a learned potential, on a structure that the potential relaxed and DFT didn't run on In₃CuRu₂Zr₃ (space group P6̄2m, hexagonal) finished: mean atomic volume of the structure optimised with a machine-learned potential and not with DFT = 18.30 Å^3/atom, MLFF formation energy E_form of the MLFF-optimised structure without DFT re-optimisation = -0.440 eV per atom, ΔE_MLIP vs. competing phases (MLIP-relaxed, not DFT-relaxed) = 33 meV atom⁻¹
AMSET without the carriers' screening of phonons (r2SCAN's bands fitted to HSE06's, with spin-orbit coupling) run on Sn₃TeSe₂ (space group Pnma, orthorhombic), temperature: 600, bands: hse06, carriers: electrons, doping: 19 finished: electron mobility at 600 K (AMSET) = 108 cm²/Vs, AMSET electron mobility along the second-best axis at 600 K = 106 cm²/Vs, fraction of electron scattering due to polar phonons in the pure crystal at 600 K = 95 %, 1/τ_POP (electrons, pure crystal, 600 K) = 68.3 per ps, electron drift mobility μ computed using AMSET at a carrier density of 10¹⁹ cm⁻³ and 600 K = 88 cm²/Vs, n-type electrical conductivity from AMSET at a carrier density of 10¹⁹ cm⁻³ and T = 600 K = 141 S/cm
HSE06 run on IrAuS₂ (space group R3̄m, rhombohedral) finished: E_form = -0.50 eV per atom
r2SCAN+rVV10 run on Hf₂O₃Se (space group P2₁, monoclinic) finished: E_form = -3.13 eV per atom
r2SCAN run on W2MoReC4 (space group Amm2) finished: V/N = 10.3 Å^3/atom
r2SCAN run on ZrGeAs (space group P4/nmm, tetragonal) finished: V/N = 18.9 Å^3/atom
Boltzmann equation in r2SCAN+U, with Mg's mass set to 58.7 run on NiMgO₂ (space group I4₁/amd, tetragonal), temperature: 300, mass of: Mg, mass: 58.7 finished: average frequency-normalised phonon broadening at 300 K from Boltzmann transport in r2SCAN+U with a modified mass for one element = 1.54 %, interband tunnelling share of the lattice thermal conductivity at 300 K (Boltzmann equation, r²SCAN+U, modified mass for one element) = 1.58 %, ratio of four-phonon to total scattering for heat-transporting modes at T = 300 K in an r2SCAN+U BTE calculation with the mass of one atomic species altered = 7.3 %, mean free path Λ_50 at which the normalised cumulative κ_lat reaches 0.5 (r²SCAN+U BTE, one element's mass modified, T = 300 K) = 334.9 nm
G₀W₀@r2SCAN run on Au₆Y₂Lu (space group I4/mmm, tetragonal), start: r²SCAN finished: τ_e at 2 eV (G₀W₀) = 14.6 fs, G0W0 electron inelastic mean free path at 2 eV = 6.2 nm, G0W0 hole lifetime at 2 eV = 10.4 fs, G0W0 hole inelastic mean free path at 2 eV = 6.3 nm, G0W0 electron inelastic mean free path at 5 eV = 0.7 nm